aqueous half-reaction [RuF(OH)(H2O)4]²⁺ + e⁻ ⇌ [RuF(OH)(H2O)4]⁺ by ωB97M-V/SMD//B3LYP-D4 with 12 explicit outer waters (remark: the method's mean absolute error on like measurements is 0.19 V) => E° vs SHE 1.22 V
first intermediate in the aqueous oxidation of the Si-Ge bond of SiH2(OH)-Ge(GeH3)3 (a cluster model of SiGe) by H2O2, 3 further explicit waters, etchant at 1 mol/L, multistep oxidation; at this point: adduct by ωB97M-V/SMD//B3LYP-D4 => Si–Ge(leaving group) Wiberg bond index 0.83, intrinsic atomic orbital partial charge on the central silicon atom 0.95 e, IAO-derived partial atomic charge on the Ge being displaced -0.20 e
H interstitial in amorphous In-Ga-Zn-O (In:Ga:Zn = 1:1:4), mean over sites by HISS (remark: a learned potential made the glass; not checked against measurements; in r2SCAN it would probably ionise first at some sites) => lowest single-jump barrier, M–H → M′–H, charge -1 0.77 eV
pristine W(110), reaction Hf(OtBu)4 → Hf(OtBu)3* + OtBu* (Hf(OtBu)4 = tetrakis(tert-butoxo)hafnium) at a full inhibitor layer of acetylacetone (enol) (bound by Hacac → C5H7O2* + ½ H2; 2.7 per nm²), 1.48 nm² cell, gas at 10 Pa by transition-state theory on r2SCAN+rVV10 (remark: not checked against measurements; from a constrained structure, not a true saddle; the inhibitors move aside, over an unknown barrier; with estimated vibrations) => log10 A (s⁻¹), reaction from the adsorbed state, 250 °C 9.8, log k (base 10, k in s⁻¹) for the surface reaction from the adsorbed state at 250 °C -36.0
melt-quenched amorphous InGaZnO<sub>4</sub> (quench rate 270 K/ps), Zn atom (bonded to 4 O at 1.86 to 2.15 Å), defect-free, quenched sample 2 by LAK on r2SCAN geometries (remark: such values missed their lab check; a learned potential made the glass) => zinc-67 quadrupolar coupling C_Q 31.6 MHz
Bi-substituted 4H-SiC (P63mc, 6.25% of Si atoms replaced, dopant density 3.0×10²¹ cm⁻³), periodic array of neutral dopants, site beside 4 C (quasi-cubic), at the undoped r2SCAN lattice, site symmetry 3m, no spin-orbit coupling by LAK on r2SCAN geometries (remark: not checked against measurements; another form is close in energy, and other methods may prefer it; its carriers are neither clearly free nor bound; the conduction band edge is ill-defined) => E(lowest split CBM level, doped) − E<sub>CBM</sub>(undoped) -1.030 eV, lowest-sublevel spectral weight of the split conduction band minimum (CBM) 12 %, ΔE of the second-lowest split CBM level (doped minus undoped) -0.172 eV, spectral weight (split conduction band edge, 2nd-lowest level) 63 %, energy shift upon doping of the third-lowest level of the split conduction band minimum -0.035 eV, spectral weight of the third-lowest level into which the conduction band edge splits 14 %
bare Mo(110), reaction [C4H10O3P]* + Mo(CO)6 → [C4H10O3P]Mo(CO)5* + CO at a full inhibitor layer of butylphosphonic acid (bound by BuPO3H2 → PC4H10O3* + ½ H2; 5.9 per nm²), less one molecule per cell,, 1.54 nm² cell, gas at 10 Pa by transition-state theory on r2SCAN+rVV10 (remark: not checked against measurements; from a constrained structure, not a true saddle; the reference layer relaxed to a lower form; with estimated vibrations) => activation energy for reaction out of the adsorbed state from the Arrhenius equation at 250 °C 5.36 eV, log10 A (s⁻¹), reaction from the adsorbed state, 250 °C 9.0, log k (base 10, k in s⁻¹) for the surface reaction from the adsorbed state at 250 °C -42.7, decadic logarithm of the reaction probability per incident molecule at 250 °C -56.0
gas-phase oxidative addition Ir(MeCp) + CH4 → IrH(MeCp)(CH3) by ωB97M-V//ωB97X-D3(BJ) (remark: this method missed its lab check on activation energies; a lower saddle may exist; one step's saddle wasn't found in DFT; strong spin-orbit coupling is left out) => enthalpy of the singlet transition state for step 2 of 2 relative to the separated reactants at 298 K -47.6 kJ/mol